We ran r²SCAN + Landauer transport on interstitial O at the Σ5 (210)[001] symmetric tilt grain boundary in CsCl-type RuAl (2.51 solute atoms per nm²) (remark: this method missed its lab check on pure metals' clean boundaries; may not be converged) and found that its solute-induced increase in specific grain boundary resistance is 0.27 fΩ m², its specific resistance (resistance × area) is 2.08 fΩ m², its average reflection probability R is 73.5 % and its Landauer conductance per unit area is 0.3542 ×10¹⁵ S/m².
When interstitial-site O at the 77° asymmetric boundary joining (9 -5 -4 -3) and (-3 8 -5 -7) grain surfaces in Ru (hcp) (ML-potential energy ranking 98 of 116 (1 = lowest energy), solute loading 1.09 atoms per nm²) is calculated with PBEsol + Landauer transport (remark: the same calculation in r2SCAN missed its lab check on pure metals' clean boundaries; may depend on the cell's size), the solute-induced increase in specific grain boundary resistance is 0.116 fΩ m², the specific resistance (resistance × area) is 0.822 fΩ m², the mean reflection coefficient for electrons arriving from the (9 -5 -4 -3) grain is 54.9 %, the mean reflection coefficient for electrons arriving from the (-3 8 -5 -7) grain is 58.2 % and the Landauer conductance per unit area is 0.6879 ×10¹⁵ S/m².
When Si at the Σ11 (113)[1-10] symmetric tilt grain boundary in fcc Cu (substituting for Cu, 4.72 solute atoms per nm²) is calculated with r²SCAN + Landauer transport (remark: this method missed its lab check on pure metals' clean boundaries; may not be converged), the solute-induced increase in specific grain boundary resistance is 0.191 fΩ m², the specific resistance (resistance × area) is 0.256 fΩ m², the average reflection probability R is 22.5 % and the Landauer conductance per unit area is 0.8791 ×10¹⁵ S/m².
We ran r²SCAN + Landauer transport on Mn at the Σ7(321)[-111] symmetric tilt GB in fcc Rh (replacing Rh, 3.7 solute atoms per nm²) (remark: this method missed its lab check on pure metals' clean boundaries; what a magnetic solute adds depends strongly on the functional; may not be converged) and found that its solute-induced increase in specific grain boundary resistance is 0.136 fΩ m², its specific resistance (resistance × area) is 0.640 fΩ m², its average reflection probability R is 59.7 % and its Landauer conductance per unit area is 0.9327 ×10¹⁵ S/m².
We ran PBEsol + Landauer transport on the copper-containing [1-10] symmetric tilt boundary Σ11(332) in bcc molybdenum (replacing Mo, 4.3 solute atoms per nm²) (remark: the same calculation in r2SCAN missed its lab check on pure metals' clean boundaries; may not be converged) and found that its solute-induced increase in specific grain boundary resistance is -0.052 fΩ m², its specific resistance (resistance × area) is 0.834 fΩ m², its average reflection probability R is 50.9 % and its Landauer conductance per unit area is 0.6110 ×10¹⁵ S/m².
When interstitial carbon at the asymmetric Σ27 grain boundary (1 -4 1)/(-11 -4 5) in body-centred cubic tungsten (35.4° misorientation) (ML-potential energy ranking 3 of 77 (1 = lowest energy), solute loading 0.78 atoms per nm²) is calculated with PBEsol + Landauer transport (remark: the same calculation in r2SCAN missed its lab check on pure metals' clean boundaries; the solute changed the boundary's structure), the solute-induced increase in specific grain boundary resistance is 0.061 fΩ m², the specific resistance (resistance × area) is 1.43 fΩ m², the mean reflection coefficient for electrons arriving from the (1 -4 1) grain is 57.7 %, the mean reflection coefficient for electrons arriving from the (-11 -4 5) grain is 56.8 % and the Landauer conductance per unit area is 0.4014 ×10¹⁵ S/m².
When Ta on Si sites of the (011) twin boundary in the C54 polymorph of TiSi$_2$ (3.53 solute atoms per nm², axes named a < b < c) is calculated with r²SCAN + Landauer transport (remark: this method missed its lab check on pure metals' clean boundaries; may not be converged), the solute-induced increase in specific grain boundary resistance is 0.892 fΩ m², the specific resistance (resistance × area) is 1.72 fΩ m², the average reflection probability R is 51.2 % and the Landauer conductance per unit area is 0.2980 ×10¹⁵ S/m².
When the asymmetric Σ17 61.9° (1 -5 5)/(-7 -1 1) GB in fluorite-type CoSi$_2$ with interstitial O (ML-potential energy ranking 2 of 77 (1 = lowest energy), solute loading 0.99 atoms per nm²) is calculated with PBEsol + Landauer transport (remark: the same calculation in r2SCAN missed its lab check on pure metals' clean boundaries; may depend on the cell's size; may not be converged), the solute-induced increase in specific grain boundary resistance is 0.16 fΩ m², the specific resistance (resistance × area) is 3.02 fΩ m², the mean reflection coefficient for electrons arriving from the (1 -5 5) grain is 70.9 %, the mean reflection coefficient for electrons arriving from the (-7 -1 1) grain is 70.7 % and the Landauer conductance per unit area is 0.2348 ×10¹⁵ S/m².
We ran r²SCAN + Landauer transport on Mg-for-Ni substitution at the (110) twin boundary of MnP-structure NiSi (1.47 solutes per nm² of boundary) (remark: this method missed its lab check on pure metals' clean boundaries; may not be converged) and found that its solute-induced increase in specific grain boundary resistance is 0.030 fΩ m², its specific resistance (resistance × area) is 1.20 fΩ m², its average reflection probability R is 42.1 % and its Landauer conductance per unit area is 0.3504 ×10¹⁵ S/m².
We ran PBEsol + Landauer transport on the CsCl-type NiAl Σ3 (112)[1-10] symmetric tilt boundary with Ta replacing Al (2.49 solutes per nm² of boundary) (remark: the same calculation in r2SCAN missed its lab check on pure metals' clean boundaries; may not be converged) and found that its solute-induced increase in specific grain boundary resistance is 0.375 fΩ m², its specific resistance (resistance × area) is 0.656 fΩ m², its average reflection probability R is 40.8 % and its Landauer conductance per unit area is 0.6217 ×10¹⁵ S/m².
We ran LAK + Landauer transport on N at the Σ9 (221)[1-10] symmetric tilt grain boundary in fcc Ir (interstitial, 2.25 solute atoms per nm²) (remark: the same calculation in r2SCAN missed its lab check on pure metals' clean boundaries; may not be converged) and found that its solute-induced increase in specific grain boundary resistance is 0.053 fΩ m², its specific resistance (resistance × area) is 0.727 fΩ m², its average reflection probability R is 58.4 % and its Landauer conductance per unit area is 0.8025 ×10¹⁵ S/m².
When interstitial H at the Σ3 (112)[1-10] symmetric tilt grain boundary in L12 Al3Sc (0.61 solutes per nm² of boundary) is calculated with LAK + Landauer transport (remark: the same calculation in r2SCAN missed its lab check on pure metals' clean boundaries; may not be converged), the solute-induced increase in specific grain boundary resistance is 0.020 fΩ m², the specific resistance (resistance × area) is 1.80 fΩ m², the average reflection probability R is 50.2 % and the Landauer conductance per unit area is 0.2792 ×10¹⁵ S/m².
We ran PBEsol + Landauer transport on Ti at the Σ11 (113)[1-10] symmetric tilt grain boundary in fcc Al (substituting for Al, 2.52 solute atoms per nm²) (remark: the same calculation in r2SCAN missed its lab check on pure metals' clean boundaries; may not be converged) and found that its solute-induced increase in specific grain boundary resistance is 0.258 fΩ m², its specific resistance (resistance × area) is 0.548 fΩ m², its average reflection probability R is 45.4 % and its Landauer conductance per unit area is 0.8276 ×10¹⁵ S/m².